First-principles data

## surface reaction HCHO* → HCO* + H* on the (111) face of rhodium at an initial methylcyclopentadienyl (MeCp) coverage of 1.9 nm⁻², A = 1.57 nm²
optB88-vdW//rev-vdW-DF2 results
remark: the same calculation in rev-vdW-DF2 missed its lab check on clean surfaces' barriers
activation barrier from the adsorbed reactant: 0.16 eV
reverse activation barrier from the separately adsorbed products: 0.64 eV

## the reaction Ir(EtCp)(CO)2* → Ir(CO)2* + (EtCp)* on Ir(111) precovered with 5.6 CO per nm², 1.61 nm² cell
optB88-vdW//rev-vdW-DF2 results
remark: the same calculation in rev-vdW-DF2 missed its lab check on clean surfaces' barriers
activation barrier from the adsorbed reactant: 0.31 eV

## RuH2(PF3)4* → RuH(PF3)4* + H* on Ru(0001) already carrying 7.5 × 10¹⁴ O adatoms/cm², A = 1.59 nm²
optB88-vdW//rev-vdW-DF2 results
remark: the same calculation in rev-vdW-DF2 missed its lab check on clean surfaces' barriers; an adsorbed state may be short-lived; it may split as it lands
activation barrier from the adsorbed reactant: 0.54 eV